* clean TiN (100) facet, MoO2Cl2 adsorbed on a full inhibitor layer of p-toluidine (bound by toluidine → C7H8N* + ½ H2; 5.6 per nm²), 1.78 nm² cell: transition-state theory on optB88-vdW//r2SCAN+rVV10 (remark: not checked against measurements; with estimated vibrations) log10 of the first-order rate constant for molecular desorption in s⁻¹ at 250 °C 12.2, log10 of the first-order rate constant for molecular desorption in s⁻¹ at 400 °C 13.1
* clean (111) facet of Cu, H2O adsorbed on a full inhibitor layer of 1,2,4-triazole (bound by triazole → C2H2N3* + ½ H2; 5.4 per nm²), 1.48 nm² cell: r2SCAN+rVV10 (remark: includes a rearrangement of the surface) change in the cell's dipole moment on adsorption (positive if its positive end points outward) 0.04 e Å, work function change ΔΦ on adsorption -0.04 eV, shift in the adsorption energy due to zero-point vibrations 0.11 eV, adsorption entropy ΔS<sub>ads</sub> at 250 °C and 1 bar, harmonic approximation -154 J/(mol K)
* amorphous Si<sub>2</sub>N<sub>2</sub>O functionalized with NH<sub>2</sub> at 1.7/nm², OH at 3.4/nm² and NH at 3.4/nm², reaction O-H* + Hf(MeCp)2Me(OMe) → O-Hf(MeCp)2Me* + MeOH (Hf(MeCp)2Me(OMe) = methoxo(methyl)bis(methylcyclopentadienyl)hafnium), 1.18 nm² cell: r2SCAN+rVV10 (remark: not checked against measurements; its edge-sharing tetrahedra may be unusually reactive; one patch of a glass that a learned potential made; the slab has a lower form) E(adsorbed products) − E(separated reactants) -0.75 eV, ΔE<sub>rxn</sub> (separated reactants → separated products) -0.61 eV, E<sub>des</sub> of the gaseous product 0.14 eV
* a-Ta<sub>2</sub>O<sub>5</sub> (4.7 OH/nm²) bearing O-Ru(EtCp)* formed by O-H* + Ru(EtCp)(NC4H4) → O-Ru(EtCp)* + C4H4NH, reaction Ru(EtCp)* + H2 → RuH* + EtCpH, 1.27 nm² cell, gas at 10 Pa: transition-state theory on optB88-vdW//r2SCAN+rVV10 (remark: not checked against measurements; a lower path may exist; one patch of a glass that a learned potential made; the product can fall back, so it assumes a further step that takes 1 s; the slab has a lower form) log10 of the net turnover frequency in s⁻¹ at 150 °C, neglecting competing reactions -11.9, log10 of the net turnover frequency in s⁻¹ at 250 °C, neglecting competing reactions -11.6, log10 of the net turnover frequency in s⁻¹ at 350 °C, neglecting competing reactions -9.5, log10 of the net turnover frequency in s⁻¹ at 450 °C, neglecting competing reactions -7.1
* amorphous Si3N4 with 4.3 NH2 and 4.3 NH per nm², carrying the product of N-H* + MoCp2H2 → N-MoH2(C5H5)* + CpH, reaction MoH2(C5H5)* + H2 → MoH3(C5H5)* + H* (with that H on an atom that held the fragment), 1.16 nm² cell: r2SCAN+rVV10 (remark: not checked against measurements; its edge-sharing tetrahedra may be unusually reactive; one patch of a glass that a learned potential made; the slab has a lower form) E<sub>TS</sub> relative to the separated reactants 0.55 eV, E(adsorbed products) − E(separated reactants) -0.09 eV
* a-SiO<sub>2</sub> with a surface OH coverage of 4.1 per nm², reaction O-[C3H9Si]* + CoCp(CO)2 → O-Co(CO)2* + [C3H9Si]C5H5 (CoCp(CO)2 = dicarbonyl(cyclopentadienyl)cobalt) at a full inhibitor layer of (dimethylamino)trimethylsilane (bound by SiMe3(NMe2) + H* → SiC3H9* + C2H7N; 2.8 per nm²), less one molecule per cell,, 1.45 nm² cell, gas at 10 Pa: transition-state theory on ωB97M-V//r2SCAN+rVV10 (remark: not checked against measurements; from a constrained structure, not a true saddle; one patch of a glass that a learned potential made; the slab has a lower form; with estimated vibrations) log10 of the rate constant from the adsorbed state in s⁻¹ at 250 °C -26.7
* hydroxylated m-HfO<sub>2</sub>(-111) (2.3 terminal OH/nm², 2.3 bridging OH/nm²), reaction Ru(tmm)(CO)3 → RuC7H6O3* (in which the surface's O-H bond parts; Ru(tmm)(CO)3 = tricarbonyl(trimethylenemethane)ruthenium) at a full inhibitor layer of (dimethylamino)trimethylsilane (bound by SiMe3(NMe2) + H* → SiC3H9* + C2H7N; 3.1 per nm²), 1.31 nm² cell: r2SCAN+rVV10 (remark: not checked against measurements; a higher saddle may lie on the way) E<sub>TS</sub> relative to the separated reactants 3.03 eV, activation barrier from the adsorbed state 3.46 eV, change in transition-state energy on inhibition, inhibited minus uninhibited, most favourable site on each surface 3.32 eV
* OH- and H-passivated Si(100)-(2×1) with one of each on every dimer and the OH groups lined up on a single side of the row, reaction Si-H* + RuCp2 → Si-Ru(C5H5)* + CpH (with further changes of bonds; RuCp2 = bis(cyclopentadienyl)ruthenium), 1.18 nm² cell, gas at 10 Pa: transition-state theory on optB88-vdW//r2SCAN+rVV10 (remark: r2SCAN+rVV10 missed its lab check on sticking probabilities; other bonds change too) log10 of the net turnover frequency in s⁻¹ at 150 °C, neglecting competing reactions -15.3, log10 of the net turnover frequency in s⁻¹ at 250 °C, neglecting competing reactions -12.2, log10 of the net turnover frequency in s⁻¹ at 350 °C, neglecting competing reactions -10.1, log10 of the net turnover frequency in s⁻¹ at 450 °C, neglecting competing reactions -8.5
* clean (110) facet of W, reaction SiH3(NSi2H6) → SiH2(NSi2H6)* + H* at a full inhibitor layer of butanethiol (bound by BuSH → C4H9S* + ½ H2; 6.1 per nm²), less one molecule per cell,, 1.48 nm² cell: optB88-vdW//r2SCAN+rVV10 (remark: not checked against measurements; other bonds change too; the reference layer relaxed to a lower form) E(adsorbed products) − E(separated reactants) -1.65 eV
* bare cubic TaN(100), distorted, reaction Ru(dmbd)(CO)3 → C9H9O3Ru* + H* (by C-H scission, with the H going to the surface's N; Ru(dmbd)(CO)3 = tricarbonyl(2,3-dimethylbutadiene)ruthenium), 1.54 nm² cell: optB88-vdW//r2SCAN+rVV10 (remark: not checked against measurements; a structure isn't fully relaxed; its electronic state is in doubt; the ideal slab's distortion is peculiar to this cell) E(adsorbed products) − E(separated reactants) -2.12 eV
* disordered RuO<sub>2</sub> layer on Ru(0001), with 3.8 OH per nm² (a model of ruthenium's native oxide), MoCl5 adsorbed on a full inhibitor layer of butanethiol (bound by BuSH + OH* → C4H9S* + H2O; 3.8 per nm²), 1.57 nm² cell, gas at 10 Pa: transition-state theory on rev-vdW-DF2//r2SCAN+rVV10 (remark: not checked against measurements; its electronic state is in doubt; one patch of a glass that a learned potential made; the adsorbed precursor is ionized, so this holds only at about one per cell; with estimated vibrations) lg θ<sub>eq</sub> for molecular adsorption at 400 °C, with no reactions considered -5.7
* a-TiO<sub>2</sub> with a surface OH coverage of 4.1 per nm², reaction Ru(acac)2(CO)2 → Ru(acac)(CO)2* + acac* (Ru(acac)2(CO)2 = bis(acetylacetonato)dicarbonylruthenium), 1.46 nm² cell, gas at 10 Pa: transition-state theory on HSE06-D3(BJ)//r2SCAN+rVV10 (remark: r2SCAN+rVV10 missed its lab check on sticking probabilities; a lower, reacted state exists; one patch of a glass that a learned potential made; the product can fall back, so it assumes a further step that takes 1 s; the saddle may be that of another motion) log10 of the net turnover frequency in s⁻¹ at 150 °C, neglecting competing reactions -5.0, log10 of the net turnover frequency in s⁻¹ at 250 °C, neglecting competing reactions -7.1, log10 of the net turnover frequency in s⁻¹ at 350 °C, neglecting competing reactions -8.8, log10 of the net turnover frequency in s⁻¹ at 450 °C, neglecting competing reactions -10.0
* amorphous WO3 with 4.1 OH per nm² (a model of tungsten's native oxide), carrying the product of O-H* + Ru(dmbd)(CO)3 → O-Ru(CO)3(dmbd·H)*, reaction Ru(CO)3(dmbd·H)* + H2 → RuH(CO)3(dmbd·H)* + H* (with that H on an atom that held the fragment), 1.46 nm² cell: ωB97M-V//r2SCAN+rVV10 (remark: not checked against measurements; an unconfirmed saddle; one patch of a glass that a learned potential made) activation barrier from the adsorbed state 1.16 eV, E<sub>TS</sub> relative to the separated reactants 1.05 eV
* clean NiSi(010) (Pnma setting, b the shortest axis), reaction MoO2Cl2 → MoO2Cl* + Cl* at a full inhibitor layer of butanethiol (bound by BuSH → C4H9S* + H*; 4.4 per nm²), less one molecule per cell,, 1.13 nm² cell, gas at 10 Pa: transition-state theory on r2SCAN+rVV10 (remark: not checked against measurements; from a constrained structure, not a true saddle; the reference layer relaxed to a lower form; the slab has a lower form; the top may be a constrained point on the way into the layer; with estimated vibrations) log10 of the attempt frequency for reaction from the adsorbed state in s⁻¹ at 400 °C 12.2, log10 of the rate constant from the adsorbed state in s⁻¹ at 400 °C 10.5
* amorphous MoO<sub>3</sub> slab with a surface OH density of 4.1 per nm², modeling the native oxide on molybdenum, reaction Ru(EtCp)2 → C14H17Ru* + H* (by C-H scission; Ru(EtCp)2 = bis(ethylcyclopentadienyl)ruthenium) at a full inhibitor layer of acetic acid (bound by AcOH + OH* → C2H3O2* + H2O; 4.1 per nm²), 1.46 nm² cell: r2SCAN+rVV10 (remark: not checked against measurements; a structure isn't fully relaxed; one patch of a glass that a learned potential made; other bonds change too; the reference layer relaxed to a lower form) E<sub>TS</sub> relative to the separated reactants -0.12 eV, change in transition-state energy on inhibition, inhibited minus uninhibited, most favourable site on each surface -0.17 eV, E(adsorbed products) − E(separated reactants) -0.48 eV
* amorphous Al2O3 with 7.2 OH per nm², reaction [C6H5O3P]H* + MoCl5 → [C6H5O3P]MoCl4* + HCl at a full inhibitor layer of phenylphosphonic acid (bound by PhPO3H2 + OH* → PC6H6O3* + H2O; 3.6 per nm²), less one molecule per cell,, 1.11 nm² cell: optB88-vdW//r2SCAN+rVV10 (remark: not checked against measurements; an unconfirmed saddle; one patch of a glass that a learned potential made; the reference layer relaxed to a lower form; the slab has a lower form) E<sub>TS</sub> relative to the separated reactants 0.80 eV, activation barrier from the adsorbed state 1.99 eV
* Si<sub>0.5</sub>Ge<sub>0.5</sub>(100)-2×1 surface with one hydrogen atom bonded to each end of every dimer, reaction MoF6 → MoF5* + F* (opening one of the surface's Si-Ge bonds), 1.22 nm² cell: r2SCAN+rVV10 (remark: this method missed its lab check on barriers; a spin crossing wasn't calculated; an electron probably moves on adsorption; from a constrained structure, not a true saddle; its electronic state is in doubt; one random arrangement of the alloy; the path was followed in a higher electronic state) activation barrier from the adsorbed state 0.78 eV
* CoSi<sub>2</sub>(111) (bare, Si-Co-Si termination), tricarbonyl(trimethylenemethane)ruthenium adsorbed on a full inhibitor layer of aniline (bound by aniline → C6H6N* + H*; 3.6 per nm²), 1.10 nm² cell: transition-state theory on rev-vdW-DF2//r2SCAN+rVV10 (remark: not checked against measurements; with estimated vibrations) log10 of the first-order rate constant for molecular desorption in s⁻¹ at 150 °C 12.7
* Cu<sub>2</sub>O(100) bearing 5.6 bridging OH per nm², as a model of copper's native oxide, with the product of MoF<sub>6</sub> reacting at O-H* to give O-MoF<sub>5</sub>* and HF, H2 adsorbed, 1.43 nm² cell: r2SCAN+rVV10 (remark: the precursor's own reaction is doubtful) minimum interatomic distance between H of the adsorbed molecule and O of the substrate surface 2.68 Å, sum of the Bader net atomic charges over the adsorbed molecule 0.00 e
* bare Ru(0001), bis(ethylcyclopentadienyl)ruthenium adsorbed on a full inhibitor layer of pinacolborane (bound by HBpin → BC6H12O2* + ½ H2; 2.5 per nm²), less one molecule per cell,, 1.57 nm² cell: r2SCAN+rVV10 (remark: not checked against measurements) non-dissociative adsorption energy (negative if bound) -0.58 eV
* clean (111) facet of Pt, reaction HfCl4 → HfCl3* + Cl* at a full inhibitor layer of trimethoxy(propyl)silane (bound by Si(nPr)(OMe)3 → SiC6H15O3* + ½ H2; 1.8 per nm²), 1.67 nm² cell, gas at 10 Pa: transition-state theory on r2SCAN+rVV10 (remark: not checked against measurements; from a constrained structure, not a true saddle; the top may be a constrained point on the way into the layer; with estimated vibrations) decadic logarithm of the reverse reaction rate constant, k in s⁻¹, at 250 °C 8.6
* clean (110) facet of Mo, reaction Ru(tmm)(CO)3 → C7H5O3Ru* + H* (by C-H scission; Ru(tmm)(CO)3 = tricarbonyl(trimethylenemethane)ruthenium) at a full inhibitor layer of acetic acid (bound by AcOH → C2H3O* + O* + ½ H2; 3.9 per nm²), less one molecule per cell,, 1.54 nm² cell, gas at 10 Pa: transition-state theory on rev-vdW-DF2//r2SCAN+rVV10 (remark: not checked against measurements; with estimated vibrations) log10 of the rate constant from the adsorbed state in s⁻¹ at 250 °C 4.0, log10 γ (γ = reaction probability per collision) at 250 °C -10.4
* clean (0001) facet of Co, reaction C4H7O* + H2 → butanal + H* at a full inhibitor layer of butanal (bound by butanal → C4H7O* + ½ H2; 6.1 per nm²), 1.47 nm² cell, gas at 10 Pa: transition-state theory on rev-vdW-DF2//r2SCAN+rVV10 (remark: r2SCAN+rVV10 missed its lab check on layers' densities and losses; a higher saddle may lie on the way; an upper limit; the reference surface relaxed to a lower form; the surface rearranged as it relaxed) log10 of the net turnover frequency in s⁻¹ at 150 °C, neglecting competing reactions 1.1, log10 of the net turnover frequency in s⁻¹ at 250 °C, neglecting competing reactions 1.4, log10 of the net turnover frequency in s⁻¹ at 350 °C, neglecting competing reactions 1.5, log10 of the net turnover frequency in s⁻¹ at 450 °C, neglecting competing reactions 1.6
* hydroxylated wurtzite ZnO(0001), with 5.6 bridging OH per nm², (cyclopentadienyl)tris(dimethylamido)hafnium adsorbed, 1.08 nm² cell: transition-state theory on HSE06-D3(BJ)//r2SCAN+rVV10 (remark: not checked against measurements; a lower, reacted state exists; includes a rearrangement of the surface; the adsorbed molecule has a nearly broken bond; the polar slab has an unscreened field) Arrhenius activation energy for molecular desorption (250 °C) 2.25 eV, log10 of the first-order rate constant for molecular desorption in s⁻¹ at 150 °C -3.9, log10 of the first-order rate constant for molecular desorption in s⁻¹ at 250 °C 1.2, log10 of the first-order rate constant for molecular desorption in s⁻¹ at 350 °C 4.7, log10 of the first-order rate constant for molecular desorption in s⁻¹ at 450 °C 7.2
* OH-covered wurtzite CoO(0001) (5.7 bridging OH/nm²) as a model for the native oxide on Co, reaction O-[C3H9Si]* + Hf(NMe2)4 → O-Hf(NMe2)3* + [C3H9Si]NMe2 (Hf(NMe2)4 = tetrakis(dimethylamido)hafnium) at a full inhibitor layer of (dimethylamino)trimethylsilane (bound by SiMe3(NMe2) + H* → SiC3H9* + C2H7N; 2.8 per nm²), less one molecule per cell,, 1.40 nm² cell, gas at 10 Pa: transition-state theory on rev-vdW-DF2//r2SCAN+rVV10 (remark: not checked against measurements; this method nearly closes the oxide's gap; with estimated vibrations) log10 of the rate constant from the adsorbed state in s⁻¹ at 250 °C 6.0
* hydrogen-terminated 4H-SiC(0001) surface with one H bonded to each topmost Si, tetrakis(tert-butoxo)hafnium adsorbed, 1.56 nm² cell: transition-state theory on r2SCAN+rVV10 (remark: not checked against measurements; on the hexagonally stacked one of this polytype's two terraces) log10 of the first-order rate constant for molecular desorption in s⁻¹ at 150 °C 11.9
* uncovered Cu(111) versus uncovered amorphous Al<sub>2</sub>O<sub>3</sub>, initial uptake of tetrakis(tert-butoxo)hafnium with no inhibitor, precursor at 10 Pa: transition-state theory on r2SCAN+rVV10 (no better than guessing on published processes) (remark: this method missed its lab check on sticking probabilities; first steps on ideal surfaces, not a film's selectivity; one patch of a glass that a learned potential made; the limits are for a further step that takes 1 s or no time; this approach missed its lab check on selectivity; uptake on bare Al2O3 may be too high) lower limit of log10 of the uptake rate on copper (111) over that on bare Al<sub>2</sub>O<sub>3</sub> at 350 °C -3.9, upper limit of log10 of the uptake rate on Cu(111) over that on bare Al<sub>2</sub>O<sub>3</sub> at 350 °C -0.2